Crystal, Case, Method, Remark, Result
clean W(100) surface, "one impact of a neutral 25 eV He atom, normally incident, aimed 0.70 Å from a top-layer W atom and 1.57 Å from one 1.5 Å deep, substrate temperature 0 K, depths relative to the highest substrate atom, negative above it", r2SCAN molecular dynamics, "one trajectory, not a mean", distance from the projectile to its nearest atom (at 0.4 fs) 3.49 Å; distance from the projectile to its nearest atom (at 2.2 fs) 2.86 Å; distance from the projectile to its nearest atom (at 4.1 fs) 2.24 Å; distance from the projectile to its nearest atom (at 6 fs) 1.63 Å; distance from the projectile to its nearest atom (at 8.1 fs) 1.13 Å; distance from the projectile to its nearest atom (at 8.6 fs) 1.09 Å
(0001) facet of a graphite crystal, "one impact of a neutral 14 eV Ar atom, 60° off-normal incidence, aimed along a line 1.62 Å from one top-layer C atom and 0.99 Å from another, substrate temperature 0 K, depths relative to the highest substrate atom, negative above it", r2SCAN molecular dynamics, "one trajectory, not a mean", distance from the projectile to its nearest atom (at 51.2 fs) 2.23 Å; distance from the projectile to its nearest atom (at 70.5 fs) 2.65 Å; distance from the projectile to its nearest atom (at 89.8 fs) 2.99 Å; distance from the projectile to its nearest atom (at 109 fs) 3.41 Å; distance from the projectile to its nearest atom (at 128.2 fs) 3.68 Å
"Si(100)-(2×1), with one Br on each dimer atom", "one impact of a neutral 25 eV Ar atom, incident along the normal, on a line that passes 0.53 Å from Si 2.5 Å below the top and 1.39 Å from Si 3.8 Å below the top, slab at 0 K, depths below the host's highest atom, negative above it", r2SCAN molecular dynamics, "one trajectory, not a mean", distance from the projectile to its nearest atom (at 464.7 fs) 3.88 Å
surface-fluorinated monoclinic HfO₂(1̄11) (F areal density 18.3 nm⁻²), "one impact of a neutral 35 eV Ar atom, incident along the normal, aimed at a point 0.1 Å from the middle of the widest gap between the top atoms, on a line that passes 1.73 Å from F 1.0 Å above the top and 1.85 Å from F 0.3 Å above the top, slab at 0 K, depths below the host's highest atom, negative above it", r2SCAN molecular dynamics, "one trajectory, not a mean", distance from the projectile to its nearest atom (at 32.2 fs) 1.86 Å; distance from the projectile to its nearest atom (at 40.4 fs) 1.80 Å; distance from the projectile to its nearest atom (at 49.1 fs) 2.08 Å; distance from the projectile to its nearest atom (at 58 fs) 2.71 Å; distance from the projectile to its nearest atom (at 67 fs) 3.22 Å; distance from the projectile to its nearest atom (at 75.9 fs) 3.62 Å
rearranged form of amorphous SiO2 with F, "one impact of a neutral 5 eV H atom, perpendicular impact on a slab at 0 K, lateral offsets of 0.56 Å from F lying 1.4 Å below the uppermost host atom and 0.92 Å from Si lying 2.3 Å below it, depth negative above that atom", r2SCAN molecular dynamics, "one trajectory, not a mean; a learned potential made the glass", distance from the projectile to its nearest atom (at 0.3 fs) 2.85 Å; distance from the projectile to its nearest atom (at 2.3 fs) 2.23 Å; distance from the projectile to its nearest atom (at 4.4 fs) 1.63 Å; distance from the projectile to its nearest atom (at 6.7 fs) 1.09 Å; distance from the projectile to its nearest atom (at 8.6 fs) 0.94 Å; distance from the projectile to its nearest atom (at 10.3 fs) 1.12 Å
bare Pt(111), "one impact of a neutral 4 eV Xe atom, incident at 45° from the normal, on a line that passes 1.09 Å from Pt at the top and 1.00 Å from Pt at the top, slab at 0 K, depths below the host's highest atom, negative above it", r2SCAN molecular dynamics, "one trajectory, not a mean", distance from the projectile to its nearest atom (at 148.6 fs) 2.27 Å; distance from the projectile to its nearest atom (at 178.6 fs) 2.55 Å; distance from the projectile to its nearest atom (at 214.6 fs) 3.15 Å; distance from the projectile to its nearest atom (at 250.6 fs) 3.56 Å; distance from the projectile to its nearest atom (at 322.6 fs) 4.05 Å; distance from the projectile to its nearest atom (at 358.6 fs) 4.43 Å